First-principles data

| formula | symmetry | functional | result |
|---|---|---|---|
| La5As2O10Cl | C2/m | DFT-r2SCAN | energy separation between the two highest valence bands 0.14 eV |
| SrAg2MnBr8 | P2/m | r2SCAN+U+rVV10 | total magnetic moment per atom 0.2 μB per atom |
| C12H21NO2 | P-1 | r2SCAN+rVV10 | zz component of the N electric-field-gradient tensor in its principal axis system -11.1 ×10²¹ V/m²; nitrogen electric field gradient (EFG) asymmetry parameter 0.50; magnitude of the N quadrupole coupling constant 5.51 MHz; frequency of the uppermost N NQR line 4.82 MHz |
| Cs4As2O7 | C2 | DFT-HSE06 | computed minimum vertical gap between the valence and conduction bands 5.49 eV; computed Eg (with SOC) 5.49 eV |
| ScP2O7 | P2_1 | DFT-r2SCAN | nearest-neighbour bond length d(P–O) 1.50 Å; nearest-neighbour bond length d(Sc–O) 2.06 Å |
| Sr2Pt3CuAl4 | P-4m2 | DFT-r2SCAN | elastic stiffness constant C11 139 GPa; elastic stiffness constant C12 65.7 GPa; elastic stiffness constant C13 86.8 GPa; elastic stiffness constant C33 127 GPa; elastic stiffness constant C66 17.6 GPa |
| Y5Ir2Ga | I4/mcm | DFT-r2SCAN | average Bader charge of Y 1.45 e; average Bader charge of Ir -2.49 e; average Bader charge of Ga -2.23 e |
| K2SnSe3 | P-1 | r2SCAN+rVV10 shifted to the HSE06 gap | RI at 589 nm (vibration direction 31° from a) 2.26; refractive index n for 589 nm light polarised at 44° to the c axis 2.38; index of refraction at 589 nm along a principal axis tilted 34° from b 2.40 |
| C8H10Cu2I3NO2 | P-1 | r2SCAN+rVV10 | effective electron mass along a direction 16° from [010] 2.5 m₀; electron eff. mass (19° off the (100) normal) 14 m₀; electron effective mass at 7° from the normal to the ab plane 44 m₀ |
| InSbTe3 | R3m | r2SCAN+rVV10 shifted to the HSE06 gap | computed optical absorption onset relative to Eg 0.69 eV; absorption threshold for vertical transitions at α = 10 μm⁻¹ 1.30 eV; direct optical absorption coefficient α at λ = 589 nm 59 per μm; limiting efficiency of a 0.5-micrometre-thick solar cell based on the direct absorption spectrum 3.3 % |
| PdAuTe4 | P2/m | r2SCAN+rVV10 | bare intraband plasma frequency ħω_p 4.85 eV; minimum unscreened ħω_p over polarizations 4.43 eV; lowest plasmon excitation energy 17.32 eV; plasmonic FOM (−Re ε/Im ε) at 633 nm 0.72; solar absorptance αs (opaque) 30 %; visible light transmission (VLT) through a 10 nm film 20 % |
| Fr2TiTe3 | Cmcm | r2SCAN+rVV10 | zz component of the Fr electric-field-gradient tensor in its principal axis system 12.7 ×10²¹ V/m²; francium electric field gradient (EFG) asymmetry parameter 0.67; zz component of the Ti electric-field-gradient tensor in its principal axis system -1.32 ×10²¹ V/m²; titanium electric field gradient (EFG) asymmetry parameter 0.70; magnitude of the Ti quadrupole coupling constant 7.88 MHz; frequency of the uppermost Ti NQR line 1.60 MHz |
| Sc2CuZn16 | R3m | DFT-r2SCAN | elastic shear modulus 55.8 GPa; E-modulus 141 GPa; Poisson's coefficient ν 0.27; calculated density 7.11 g/cm³; bulk modulus −V(∂P/∂V) 101 GPa; universal anisotropy index A^U 0.07 |
| Ba2Zn3In4Ge | P-4m2 | DFT-r2SCAN | Ba 5d contribution to N(EF) in states per eV per Ba atom 0.40; Zn 3d contribution to N(EF) in states per eV per Zn atom 0.007; In 5s contribution to N(EF) in states per eV per In atom 0.044; In 5p contribution to N(EF) in states per eV per In atom 0.40; Ge 4s contribution to N(EF) in states per eV per Ge atom 0.064; Ge 4p contribution to N(EF) in states per eV per Ge atom 0.21 |
| RbGaI2 | R-3m | r2SCAN+rVV10 | energy above the convex hull 130 meV per atom; cohesive energy of the solid 2.65 eV per atom; calculated density 4.09 g/cm³; ΔEf with SOC -0.949 eV per atom |
| V2OF4 | C2/c | r2SCAN+U | E_f -3.0 eV per atom |
| GeRuS | Pmn2_1 | r2SCAN shifted to the HSE06 gap | refractive index at 589 nm for light polarized along a 5.33; refractive index nb at 589 nm 5.15; index of refraction for c-polarized light (589 nm) 4.79 |
| V3Rh4Ge | P21 | DFT-r2SCAN | total magnetic moment per atom 0.0 μB per atom |
| La5Ag2Sn | I4/mcm | DFT-r2SCAN | total spin magnetic moment with spin-orbit coupling 0.75 μB per formula unit |
| Cr5Co6Ru | Cmmm | DFT-r2SCAN | Cr 3d contribution to N(EF) in states per eV per Cr atom 0.79; Co 3d contribution to N(EF) in states per eV per Co atom 0.24; Ru 4d contribution to N(EF) in states per eV per Ru atom 0.57 |
| Mg3Rh2Cu | P4/mmm | DFT-r2SCAN | number of electrons in occupied 4d states per Rh atom 8.9; centroid of the occupied Rh 4d PDOS (EF = 0) -1.91 eV; number of electrons in occupied 3d states per Cu atom 9.8; centroid of the occupied Cu 3d PDOS (EF = 0) -3.17 eV |
| CoPd4Pt3 | C2/m | DFT-r2SCAN | electronic density of states at the Fermi level N(EF) 1.00 per eV per atom |
| Sr2AgAu6Si | C2/m | DFT-r2SCAN | computed bandgap energy 0.0 eV |
| Ag5Te4 | I4/m | DFT-r2SCAN | average Bader charge of Ag 0.17 e; average Bader charge of Te -0.21 e |